DFT results

Task: estimate the SOGGA result for the (001) surface of Zr2In in C2/m (20.7 Å film).
Answer: electronic DOS in a window of about ±0.2 eV centered on the Fermi energy 0.975 states/eV per atom

Q: What does DFT (LDA) give for a film, in (110) orientation, of Ti6C5 (about 9 Å thick, with Hf for the outermost Ti)?
A: The electronic DOS in a window of about ±0.2 eV centered on the Fermi energy is 0.437 states/eV per atom.

Q: What does r2SCAN+SOC give for the Zr6GeSb2(10-10) surface in P-62m, No. 189 (6.5 Å film)?
A: The electronic DOS in a window of about ±0.2 eV centered on the Fermi energy is 0.966 states/eV per atom.

Task: estimate the WC result for a film, in (110) orientation, of Pd2NbZr3 (about 10 Å thick ({110} on the underlying cubic axes), with Pt for the outermost Pd).
Answer: electronic DOS in a window of about ±0.2 eV centered on the Fermi energy 1.240 states/eV per atom

Task: estimate the r2SCAN+rVV10 result for the rock salt tin monoarsenide(110) surface in Fm-3m, No. 225 (16.2 Å film).
Answer: electronic DOS in a window of about ±0.2 eV centered on the Fermi energy 0.382 states/eV per atom

Q: What does DFT-PBEsol give for a (110) film of K2CuO2 (about 11 Å thick (on the ordered crystal's own axes), with Ni for the outermost Cu)?
A: The electronic DOS in a window of about ±0.2 eV centered on the Fermi energy is 0.558 states/eV per atom, the spin polarization ratio near the Fermi energy is -76.57 % and the maximum spin magnetic moment on a single atom is 1.218 μB.

Task: estimate the DFT-PBEsol result for the Mo2Nb2Zr(001) surface in Cmcm, No. 63 (9.3 Å film).
Answer: electronic DOS in a window of about ±0.2 eV centered on the Fermi energy 1.149 states/eV per atom

Q: What does DFT-r2SCAN give for the PdSrP(001) surface in P213, No. 198 (12.7 Å film)?
A: The electronic DOS in a window of about ±0.2 eV centered on the Fermi energy is 0.379 states/eV per atom.

Q: What does HSE03 give for the CuAg3La4(110) surface in P4/mmm, No. 123 (7.8 Å film)?
A: The electronic DOS in a window of about ±0.2 eV centered on the Fermi energy is 0.939 states/eV per atom.

Task: estimate the MGGAC result for a film, in (10-10) orientation, of ZnMo2 (about 12 Å thick ({211} on the underlying cubic axes), with Nb for the outermost Mo).
Answer: electronic DOS in a window of about ±0.2 eV centered on the Fermi energy 0.557 states/eV per atom, spin polarization ratio near the Fermi energy 23.28 % and maximum spin magnetic moment on a single atom 0.264 μB

Q: What does r2SCAN+D3(BJ) give for the Pt7Mg3(100) surface in C2/m, No. 12 (6.9 Å film)?
A: The electronic DOS in a window of about ±0.2 eV centered on the Fermi energy is 0.733 states/eV per atom.

Q: What does v2-sregTM give for the Al2RhLa(110) surface in Cmcm, No. 63 (11.8 Å film)?
A: The electronic DOS in a window of about ±0.2 eV centered on the Fermi energy is 0.742 states/eV per atom.

Q: What does optB86b-vdW give for Mo4Ti in R-3m, No. 166?
A: The electronic DOS in a window of about ±0.2 eV centered on the Fermi energy is 0.558 states/eV per atom.

Q: What does DFT-HSE06 give for the RuMg3(100) surface in I4/mmm, No. 139 (6.1 Å film) (remark: doubtful: the cell's symmetry or starting geometry may have kept it from a lower structure)?
A: The electronic DOS in a window of about ±0.2 eV centered on the Fermi energy is 0.547 states/eV per atom.

Q: What does DFT-r2SCAN give for the Ga4NiRu2La(10-10) surface in R-3m, No. 166 (3.6 Å film)?
A: The electronic DOS in a window of about ±0.2 eV centered on the Fermi energy is 0.448 states/eV per atom.

Task: estimate the DFT-PBEsol result for NaMoF6 in Fm-3m.
Answer: electronic DOS in a window of about ±0.2 eV centered on the Fermi energy 0.982 states/eV per atom, spin polarization ratio near the Fermi energy 100 % and maximum spin magnetic moment on a single atom 0.598 μB

Q: What does DFT (LDA) give for the LaCa5N4(100) surface in C2/m, No. 12 (15.2 Å film)?
A: The electronic DOS in a window of about ±0.2 eV centered on the Fermi energy is 0.347 states/eV per atom.

Task: estimate the DFT-PBEsol result for the AlAg4La5(110) surface in P4/mmm, No. 123 (10.6 Å film).
Answer: electronic DOS in a window of about ±0.2 eV centered on the Fermi energy 1.052 states/eV per atom

Q: What does DFT-PBEsol give for the Zn3PtY3Si2(10-10) surface in P-62m, No. 189 (5.9 Å film) (remark: doubtful)?
A: The electronic DOS in a window of about ±0.2 eV centered on the Fermi energy is 0.539 states/eV per atom.

Task: estimate the N12 result for the Al4CoRh5(110) surface in P4/mmm, No. 123 (8.3 Å film).
Answer: electronic DOS in a window of about ±0.2 eV centered on the Fermi energy 0.703 states/eV per atom, spin polarization ratio near the Fermi energy -32.91 % and maximum spin magnetic moment on a single atom 1.885 μB

Q: What does DFT-PBEsol give for Zn2Au4LaMg in R-3m, No. 166?
A: The electronic DOS in a window of about ±0.2 eV centered on the Fermi energy is 0.426 states/eV per atom, the modulus of rigidity (Hill average) is 28.86 GPa, the VRH-averaged elastic modulus E is 78.62 GPa, the second-order elastic constant C11 is 154.3 GPa, the second-order elastic constant C12 is 80.66 GPa and the second-order elastic constant C13 is 69.90 GPa.

Task: estimate the DFT-PBEsol result for the Sc3CAs(100) surface in Cmcm, No. 63 (7.1 Å film).
Answer: electronic DOS in a window of about ±0.2 eV centered on the Fermi energy 0.895 states/eV per atom

Task: estimate the DFT-PBEsol result for the MoTa3As3P(010) surface in Cm, No. 8 (6.7 Å film).
Answer: electronic DOS in a window of about ±0.2 eV centered on the Fermi energy 0.682 states/eV per atom

Q: What does DFT-HSE06 give for Au2GeBi2 in P-1?
A: The electronic DOS in a window of about ±0.2 eV centered on the Fermi energy is 0.360 states/eV per atom.

Q: What does DFT-HSE06 give for the (11-20) surface of Mg2LaZn2Sn2 in R-3m (9.4 Å film)?
A: The electronic DOS in a window of about ±0.2 eV centered on the Fermi energy is 0.316 states/eV per atom.

Q: What does DFT-PBEsol give for the RhZrAs(10-10) surface in P-62m, No. 189 (5.7 Å film) (remark: doubtful: the cells may differ in a second way, such as a distortion that only some of them made, so their differences needn't come from the stated change)?
A: The electronic DOS in a window of about ±0.2 eV centered on the Fermi energy is 0.843 states/eV per atom.

Task: estimate the DFT-PBEsol result for the Ti3WO8(010) surface in Immm, No. 71 (9.8 Å film).
Answer: electronic DOS in a window of about ±0.2 eV centered on the Fermi energy 0.396 states/eV per atom, spin polarization ratio near the Fermi energy 17.38 % and maximum spin magnetic moment on a single atom 0.510 μB

Q: What does HSE12s give for a film, in (111) orientation, of Zn2Pd6B (about 9 Å thick (on the ordered crystal's own axes), with Rh for the outermost Pd)?
A: The electronic DOS in a window of about ±0.2 eV centered on the Fermi energy is 0.502 states/eV per atom.

Q: What does N12 give for the (100) surface of CaAg3In in I4mm (6.2 Å film)?
A: The electronic DOS in a window of about ±0.2 eV centered on the Fermi energy is 0.594 states/eV per atom.

Q: What does DFT-PBEsol give for the ZnPt3Ti2(100) surface in C2/m, No. 12 (4.1 Å film)?
A: The electronic DOS in a window of about ±0.2 eV centered on the Fermi energy is 0.815 states/eV per atom and the maximum spin magnetic moment on a single atom is 0.000 μB.

Q: What does DFT-PBEsol give for the SnAuHf4N2(11-20) surface in P-6m2, No. 187 (4.8 Å film)?
A: The electronic DOS in a window of about ±0.2 eV centered on the Fermi energy is 0.619 states/eV per atom.

Task: estimate the DFT-r2SCAN result for V3AsN in Cmcm, No. 63.
Answer: electronic DOS in a window of about ±0.2 eV centered on the Fermi energy 0.781 states/eV per atom